Compound & Case & Theory & Remark & Result \\
\hline
step in which adsorbed CH$_3$C(CH$_2$)O and adsorbed O react to give adsorbed CH$_2$C(CH$_2$)O and adsorbed OH on Ru(10$\bar{1}$5) & - & RPBE//rev-vdW-DF2 & not checked against measurements & energy of reaction with all species adsorbed separately 0.25 eV \\
loss of one H atom from adsorbed CH$_3$CH$_2$OH to the Rh(111) surface, leaving CH$_2$CH$_2$OH* and H*, at a CO precoverage of 9.9 per nm² & lateral cell area: 1.01 nm² & r2SCAN+rVV10//rev-vdW-DF2 & not checked against measurements; the slab's lower magnetic state isn't used & energy of reaction with all species adsorbed separately 0.36 eV \\
dissociation of CNH$_2$* into CNH* and H* on the Si-terminated TiSi(210) surface (lattice parameters b < c < a) & - & optB88-vdW//rev-vdW-DF2 & not checked against measurements & energy of reaction with all species adsorbed separately 0.27 eV \\
decomposition of the SiO adsorbate to O and Si adatoms on molybdenum (321) & - & rev-vdW-DF2 & not checked against measurements & energy of reaction with all species adsorbed separately -0.45 eV \\
the reaction Ta(cyclo[CCHCHCHCH])(CO)4* → Ta(CO)4* + cyclo[CCHCHCHCH]* on Al-terminated Al3Ta(110) & - & optB88-vdW//rev-vdW-DF2 & this method puts whole depositions too far uphill & energy of reaction with all species adsorbed separately 0.07 eV \\
amorphous SiO$_2$ with 4.1 OH per 100 Å² of surface & reaction OH* + iPrOH → OiPr* + H2O (iPrOH = isopropanol), slab cell with a surface area of 1.45 nm² & ωB97M-V//r2SCAN+rVV10 with a CCSD(T) cluster correction & not checked against measurements; one patch of a glass that a learned potential made; the slab has a lower form & reaction energy to the fully separated products, referenced to the separated reactants -0.19 eV \\
surface reaction cyclo[CCCH$_2$CHCHCHCHCH](ads) → cyclo[CCCH$_2$CHCHCCHCH](ads) + H(ads) on IrAl(110) with mixed Al/Ir termination & - & r2SCAN+rVV10//rev-vdW-DF2 & not checked against measurements & energy of reaction with all species adsorbed separately 0.18 eV \\
H/Si(111) surface, H-covered everywhere but the reaction site & reaction GaCl3(g) → GaCl2* + Cl* (dissociative adsorption) at two neighbouring top atoms (bare Si and bare Si), lateral cell area of 1.15 nm² & r2SCAN+rVV10 & not checked against measurements & reaction energy relative to the separated reactants -3.04 eV \\
the reaction Mo(NH3)F3* → Mo(NH3)F2* + F* on Mo/N-terminated β-Mo2N(001) & - & rev-vdW-DF2 & this method puts whole depositions too far uphill & energy of reaction with all species adsorbed separately -0.08 eV \\
pristine W(110) surface & reaction SiH3* → SiH2* + H* (further dissociation; following SiH4 → SiH3* + H*; the grafted Si is bonded to three W of the surface), lateral cell area of 1.13 nm² & rev-vdW-DF2//r2SCAN+rVV10 & not checked against measurements & energy of the products relative to the reactants -0.37 eV \\
the reaction CH3CHO* → CH3CO* + H* on Al/Rh-terminated RhAl(110) & - & optB88-vdW//rev-vdW-DF2 & not checked against measurements & energy of reaction with all species adsorbed separately -0.39 eV \\
MgAl$_2$O$_4$ with an amorphous structure & reaction Al-O + H2O → Al-OH + H-O of one molecule with one Al-O bond, at a representative 1.82 Å Al–O bond, with the attacked Al coordinated by 5 O, and the leaving O by 2 Al and 1 Mg at 98° and 116° to that bond & PBE0-D3(BJ) on r2SCAN+rVV10 geometries & the same calculation in r2SCAN+rVV10 missed its lab check on reaction energies; a learned potential made the glass; other bonds change too; the search is unsure in glasses with a metal; the molecule falls apart with no barrier; includes a lasting rearrangement of the glass & E(product) − E(empty glass) − E(free molecule) 0.24 eV \\
amorphous Si3N4 with 4.3 NH2 and 4.3 NH per nm² & reaction ZrCl4 → ZrCl3* + Cl*, 1.16 nm² cell & ωB97M-V//r2SCAN+rVV10 & not checked against measurements; its edge-sharing tetrahedra may be unusually reactive; one patch of a glass that a learned potential made; other bonds change too; the slab has a lower form & reaction energy from the separated reactants to the adsorbed products -2.09 eV \\
amorphous HfO2 with 6.7 OH per nm² & reaction O-H* + HfCp2Me2 → O-Hf(C5H5)Me2* + CpH (HfCp2Me2 = bis(cyclopentadienyl)dimethylhafnium) at a full inhibitor layer of (dimethylamino)trimethylsilane (bound by SiMe3(NMe2) + H* → SiC3H9* + C2H7N; 2.5 per nm²), less one molecule per cell,, 1.19 nm² cell & optB88-vdW//r2SCAN+rVV10 & not checked against measurements; one patch of a glass that a learned potential made & reaction energy from the separated reactants to the adsorbed products -1.40 eV; reaction energy to the fully separated products, referenced to the separated reactants -0.87 eV \\
the reaction SiBrCl* → SiCl* + Br* on Si-terminated C54-TiSi2(111) & - & optB88-vdW//rev-vdW-DF2 & not checked against measurements & energy of reaction with all species adsorbed separately 0.11 eV \\